r²SCAN+rVV10 run on slab model of the monoclinic Hf0.5Zr0.5O2 (-101) surface (P21/c, free-standing, 8 cation layers), Hf and Zr ordered in alternating planes, 1 × (O → NH) per face per 35 Å² surface cell (remark: not checked against measurements) finished: avg. cation Bader charge, cation layer no. 1 from surface, avg. of both faces = 2.55 e, avg. cation Bader charge, cation layer no. 2 from surface, avg. of both faces = 2.66 e, avg. cation Bader charge, cation layer no. 3 from surface, avg. of both faces = 2.66 e, avg. cation Bader charge, cation layer no. 4 from surface, avg. of both faces = 2.67 e
r²SCAN+rVV10 run on slab model of the monoclinic ZrO2 (001) surface (P21/c, free-standing, 2 cation layers), no adsorbates (remark: not checked against measurements; it may have no barrier to the lower form; only metastable) finished: avg. cation Bader charge, cation layer no. 1 from surface, avg. of both faces = 2.58 e
r²SCAN+rVV10 run on freestanding (101)-oriented HfO2 thin film 8 cation layers thick, cut from the ferroelectric orthorhombic Pca2_1 phase, c as polar axis, peroxo groups on both surfaces from 3 additional O per 36 Å² on each (remark: not checked against measurements; it may have no barrier to the lower form; only metastable) finished: ⟨q_Bader⟩ of cations in cation layer 1 (numbered from the surface that P points to) = 2.59 e, ⟨q_Bader⟩ of cations in cation layer 2 (numbered from the surface that P points to) = 2.65 e, ⟨q_Bader⟩ of cations in cation layer 3 (numbered from the surface that P points to) = 2.66 e, ⟨q_Bader⟩ of cations in cation layer 4 (numbered from the surface that P points to) = 2.66 e, ⟨q_Bader⟩ of cations in cation layer 5 (numbered from the surface that P points to) = 2.66 e, ⟨q_Bader⟩ of cations in cation layer 6 (numbered from the surface that P points to) = 2.68 e
r²SCAN+rVV10 run on a free-standing (100) film of 4 cation layers cut from anatase (I41/amd) TiO2, bare (remark: not checked against measurements) finished: avg. cation Bader charge, cation layer no. 1 from surface, avg. of both faces = 2.27 e, avg. cation Bader charge, cation layer no. 2 from surface, avg. of both faces = 2.33 e